Calculated properties

## VTiGe2 (space group Pmm2), -1.5% biaxial strain in the (100) plane
r²SCAN results
DOS within ~0.2 eV of EF: 0.625 states/eV per atom
mean Fermi velocity ⟨vF⟩: 4.014 10⁵ m/s
elastic strain energy: 4.089 meV per atom
⟨σ∥⟩ (tension positive): -2.189 GPa

## Rb5AgO2Te (space group P4/mmm), on the lattice of Cs5AgO2Te
GW (G0W0 from HSE06) results
calculated minimum direct band gap: 2.655 eV

## Ti5CuNi2 (space group Imm2)
GGA-PBEsol results
calculated band gap: 0.00 eV

## C4H10N2Se4 (space group P21/c)
rVV10 results
atomic volume: 12.3 Å^3/atom

## Ge3Si6C (space group R3m), +2% biaxial strain in the (0001) plane, other dimensions held
r²SCAN results
⟨dNN⟩: 2.265 Å
shortest bond length from Si to its first coordination sphere: 1.913 Å
longest center-to-vertex distance in the Si coordination polyhedron: 2.407 Å

## Cu3NiPd (space group C2/c)
MACE-MPA-0 (machine-learned potential) results
lowest optical phonon frequency at Γ (imaginary shown as negative): 73.74 cm⁻¹

## Zn2Ni4RhCoC2 (space group I4/mmm)
PET-OMat-S (machine-learned potential) results
lowest optical phonon frequency at Γ (imaginary shown as negative): 60.97 cm⁻¹

## Sn4CuAu2Ni (space group C2/m)
r²SCAN results
formation energy per atom: -0.14 eV atom⁻¹

## NbTaZnSr3O9 (space group P3m1)
MACE-MPA-0 (machine-learned potential) results
atomic volume: 13.4 Å^3/atom

## MnPt6Cr (space group P4/mmm)
GGA-PBEsol results
magnetic moment per atom: 0.84 μB per atom

## SrTa2Sb2O11 (space group Cm)
HSE results
calculated band gap: 3.81 eV

## PbSn3Ag4Ba2 (space group P-4m2)
HSE results
calculated band gap: 0.00 eV

## Sn2NbTe3SSe2 (space group Cm)
MACE-MPA-0 (machine-learned potential) results
remark: doubtful: it includes the strain energy of another functional's geometry
formation energy per atom: -0.36 eV atom⁻¹

## Ga2CoRh4Mg (space group P4/mmm), +2.4% shear strain between [001] and [110]
HSE results
magnetic moment per atom: 0.40 μB per atom

## ZrPt2SSe5 (space group P3m1)
r2SCAN+D3(BJ) results
atomic volume: 22.1 Å^3/atom

## PtSn2ZrSe8 (space group P2/m), at 3 GPa
HSE06+D3 results
atomic volume: 23.3 Å^3/atom

## Ga5Al3Ca2 (space group Amm2), +1% biaxial strain in the (010) plane
rSCAN results
calculated band gap: 0.00 eV

## CoUPbBaO6 (space group I-4m2)
GGA-PBEsol results
a-axis lattice constant: 5.704 Å
c-axis lattice parameter: 8.065 Å
density: 9.335 g/cm^3
⟨dNN⟩: 2.122 Å

## GaAg8 (space group I4/mmm), on the lattice of Ag8Pb
GGA-PBEsol results
Hill-averaged shear modulus GH: 20.80 GPa
Hill-averaged Young's modulus: 57.13 GPa
elastic modulus C11: 111.8 GPa
elastic modulus C12: 47.46 GPa
elastic modulus C13: 66.25 GPa
elastic modulus C33: 94.29 GPa

## hexagonal beryllium nitride, +3% biaxial strain in the (0001) plane
rSCAN results
average electron effective mass: 0.35 m_0

## LiAu8 (space group I4/mmm)
r²SCAN results
formation energy per atom: -0.16 eV atom⁻¹

## Ni4Fe3Si (space group I4/mmm)
GGA-PBEsol results
elastic modulus C13: 168.4 GPa
elastic modulus C33: 319.7 GPa
elastic modulus C44: 123.1 GPa
largest local spin magnetic moment μ_spin: 2.508 μB
Poisson's ratio (Voigt–Reuss–Hill average): 0.312
polycrystalline longitudinal sound velocity: 6.274 km/s

## Al2GaB2As5 (space group R3m)
GW (G0W0 from r2SCAN) results
calculated band gap: 1.05 eV

## C12H18Cd2Cl4N6Se2 (space group P-1)
r2SCAN+D3(BJ) results
Hill-averaged shear modulus GH: 4.90 GPa
Hill-averaged Young's modulus: 13.09 GPa
Poisson's ratio (Voigt–Reuss–Hill average): 0.335